We ran HSE06@PBE on Ca(i) (q = 0) in CaTeO4 (I4_1/a) (cell size N_atoms = 24) and found that its computed largest spacing between adjacent energy levels near the Fermi level is 3.370 eV and its computed HOMO-LUMO energy gap ΔE_HL is 3.370 eV. When F(O) (next to 1 Cr) in CrIn2SbO8 (Cmmm) (1 of 16 replaced) is calculated with HSE12 (remark: doubtful), the computed largest spacing between adjacent energy levels near the Fermi level is 1.992 eV.